Calculated properties

rVV10 run on Nb1 W5 [#65], at a pressure of 6 GPa finished: density of states within about 0.2 eV of the Fermi level = 0.405 states/eV per atom
DFT (r2SCAN) run on zinc metastannate [#8] (remark: doubtful) finished: density of states within about 0.2 eV of the Fermi level = 0.023 states/eV per atom
revPBE run on SnGa [Aem2] finished: density of states within about 0.2 eV of the Fermi level = 0.425 states/eV per atom
DFT-LDA run on Al1 Cu2 Sn1 [#187], cell parameters taken from Au2AlSn (remark: doubtful) finished: density of states within about 0.2 eV of the Fermi level = 0.336 states/eV per atom
DFT (PBEsol) run on ReNiBi [F-43m] finished: density of states within about 0.2 eV of the Fermi level = 1.302 states/eV per atom, mean Fermi velocity = 2.368 10⁵ m/s, spin polarisation near the Fermi level = -48.01 %
DFT-LDA run on tungsten mononitride [#186] finished: density of states within about 0.2 eV of the Fermi level = 0.661 states/eV per atom, mean Fermi velocity = 4.032 10⁵ m/s
DFT (PBE) run on Mg2Tl3As3 [P4mm] (remark: doubtful) finished: density of states within about 0.2 eV of the Fermi level = 0.367 states/eV per atom
DFT (PBE) run on beta-LiAl [Fd-3m], -2% biaxial strain in the (111) plane finished: density of states within about 0.2 eV of the Fermi level = 0.171 states/eV per atom, mean Fermi velocity = 5.586 10⁵ m/s, energy relative to the unstrained cell = 5.401 meV/atom, mean in-plane stress, positive in tension = -2.882 GPa
LAK run on Mo1 N2 Nb1 [#25] finished: density of states within about 0.2 eV of the Fermi level = 0.382 states/eV per atom, mean Fermi velocity = 4.722 10⁵ m/s
optB88-vdW run on Hf1 Mo1 S3 Te1 [#156], biaxially strained by +2% in the (0001) plane finished: density of states within about 0.2 eV of the Fermi level = 0.255 states/eV per atom
TPSS run on AlVGe2 [R3m], at 10 GPa (remark: doubtful) finished: density of states within about 0.2 eV of the Fermi level = 0.643 states/eV per atom
DFT-LDA run on C1 N2 Ta2 W1 [#6], biaxially strained by -2.4% in the (010) plane finished: density of states within about 0.2 eV of the Fermi level = 0.139 states/eV per atom
DFT (r2SCAN) run on Al1 La1 Nb1 O6 Pb1 [#216], biaxially strained by +2% in the (111) plane finished: density of states within about 0.2 eV of the Fermi level = 0.486 states/eV per atom, energy relative to the unstrained cell = 5.500 meV/atom, mean in-plane stress, positive in tension = 4.311 GPa
r²SCAN+rVV10 run on Bi1 Br1 Ga2 [#187] finished: density of states within about 0.2 eV of the Fermi level = 0.244 states/eV per atom
DFT (PBEsol) run on Ge9 Pb1 [#44], -4.5% uniaxial strain parallel to [100] finished: density of states within about 0.2 eV of the Fermi level = 0.111 states/eV per atom, energy relative to the unstrained cell = 14.71 meV/atom, uniaxial stress, positive in tension = -3.975 GPa
DFT (PBE) run on Ba1 Cr1 Sb2 [#139] finished: density of states within about 0.2 eV of the Fermi level = 0.731 states/eV per atom, largest spin moment on one atom = 3.089 μB
DFT (PBE) run on La1 Pd1 Ru1 Sn2 [#119], -1.6% uniaxial strain parallel to [001] finished: density of states within about 0.2 eV of the Fermi level = 0.810 states/eV per atom, energy relative to the unstrained cell = 1.166 meV/atom, uniaxial stress, positive in tension = -0.809 GPa
DFT (PBEsol) run on Ge2 Hf3 [#127], -3% biaxial strain in (110), no Poisson relaxation finished: density of states within about 0.2 eV of the Fermi level = 0.645 states/eV per atom, energy relative to the unstrained cell = 37.00 meV/atom, mean in-plane stress, positive in tension = -11.52 GPa
DFT (PBEsol) run on Cl1 Lu1 P1 Sc1 [#160] finished: density of states within about 0.2 eV of the Fermi level = 0.401 states/eV per atom, mean Fermi velocity = 4.304 10⁵ m/s
optB88-vdW run on SnSi4C2Ge3 [Cm], -2% uniaxial strain along [001] finished: density of states within about 0.2 eV of the Fermi level = 0.055 states/eV per atom
DFT (PBEsol) run on Mn2As [P4/nmm] finished: density of states within about 0.2 eV of the Fermi level = 0.608 states/eV per atom, spin polarisation near the Fermi level = -30.31 %, largest spin moment on one atom = 2.897 μB; vs lab value: ordered moment = 3.5 μB (tetragonal, for Mn, 290 K, Mn II site)
DFT-LDA run on Cl1 P1 Sc2 [#69] finished: density of states within about 0.2 eV of the Fermi level = 0.621 states/eV per atom
PBE+SOC run on zirconium monosilicide [#216], at a pressure of 12 GPa (remark: doubtful: the average over energy may be far from the value at the Fermi level itself, and can even change the other way) finished: density of states within about 0.2 eV of the Fermi level = 0.653 states/eV per atom
DFT (r2SCAN) run on Ir1 Ni1 Si2 [#25], biaxially strained by +2% in the (001) plane finished: density of states within about 0.2 eV of the Fermi level = 0.283 states/eV per atom, mean Fermi velocity = 5.495 10⁵ m/s